First-principles data

Formula & Space group & Case & Functional & Remark & Result \\
\hline
Al2 As1 In4 P5 & Pm, monoclinic & - & RPBE & - & CBM effective mass 0.10 m₀ \\
Gd2 In16 Pd4 Pt3 & Cmmm, orthorhombic & - & PBE+U & - & E$_f$ -0.48 eV/atom \\
Hf1 O6 Sr2 Ti1 & Amm2, orthorhombic & input structure: Amm2 (No. 38) & DFT (r2SCAN) & doubtful & minimum pair distance r$_{min}$ around Ti sites 1.856 Å \\
Mo1 Se2 Te2 W1 & P$\bar{6}$m2, hexagonal & (0001)-plane biaxial strain: +1.2% & MACE-MPA-0+D3(BJ) (machine-learned potential) & - & volume per atom 22.8 Å³/atom \\
B2 Fe1 N3 & R32, rhombohedral & AFM, alternating (10$\bar{1}$0) planes & DFT (PBEsol) & - & density of states N(E) averaged over approximately E$_F$ ± 0.4 eV 0.391 states/eV per atom; maximum local spin moment 1.315 μB; energy difference E − E(FM start) -62.83 meV per Fe atom \\
NaYZr2O6 & Amm2 & started as Cm & DFT (PBE) & - & ΔE (vs. Amm2 phase) 0.00 meV/atom \\
Cd5 S2 Se1 Te2 & R3m, rhombohedral & - & PET-MAD-S 1.6 (machine-learned potential) & - & second-order elastic constant C$_{44}$ 13.46 GPa; Voigt-Reuss-Hill Poisson ratio ν$_{VRH}$ 0.351; polycrystalline longitudinal sound velocity 3.542 km/s; aggregate shear-wave velocity V$_S$ 1.696 km/s; θ$_D$ from elastic constants 183.2 K \\
Ba1 O3 Pa1 & Pm$\bar{3}$m, cubic & - & AM05 & - & volume per atom 17.6 Å³/atom \\